Simulation summary

Crystal; Space group; Case; Functional; Remark; Result
Ag₂SeO₄ (silver selenate); Fddd; Zn incorporated on the Ag sublattice, 1 in 8; PET-OMAD-S (machine-learned potential); -; ΔE_sub -1.33 eV
intermetallic Mg₅GaSn; P4/mmm; Zn incorporated on the Ga sublattice, 1 in 8; HSE06 hybrid DFT; doubtful: it includes the strain energy of another functional's geometry; ΔE_sub 0.35 eV
Ti3Rh3Pt3CuPd2; P-1; -; DFT (PBEsol); -; V/N 14.1 Å³ per atom
AcLi₂BS₄ (100); I-42m; 9.5 Å film; DFT (PBEsol); -; γ_surf 0.75 J/m²
BaMgAu2Cd; C2; -; DFT (PBEsol); -; near-Fermi-level density of states (DOS, window half-width ≈ 0.4 eV) 0.483 states/eV per atom
intermetallic Ru₂Co₃ (001); Immm; 12.6 Å film; HSE06 hybrid DFT; -; highest spin magnetic moment among all atomic sites 2.241 Bohr magnetons
SrMgAg2Ga2; P-3m1; -; mTASK; -; near-Fermi-level density of states (DOS, window half-width ≈ 0.2 eV) 0.310 states/eV per atom
chalcopyrite cadmium germanium arsenide; -; Sn incorporated on the Cd sublattice, 1 in 8; TPSS; -; calculated gap between the highest occupied and lowest unoccupied levels 0.000 eV
scandium chromium iridium boride (Sc₂CrIr₅B₂); P4/mbm; vanadium incorporated on the Cr sublattice, 1 in 4; PBEsol+DMFT; -; "long-time d-shell moment in the paramagnet (maximum over sites) 3.295 Bohr magnetons; max. d-shell μ_inst 3.554 Bohr magnetons"
BaS₃ (barium trisulfide); Aea2; (100) facet, 10.3 Å film; r2SCAN+D4; -; γ_surf 0.37 J/m²
Zr₄CSb₂As; -; slab cut parallel to the (11-20) plane, about 7 Å thick, with P for the outermost Sb; HSE03; -; near-Fermi-level density of states (DOS, window half-width ≈ 0.2 eV) 0.575 states/eV per atom
Ga₂GeTe (110); I-42d; 16.8 Å film; DFT (PBEsol); -; ionization potential (IP) 4.56 eV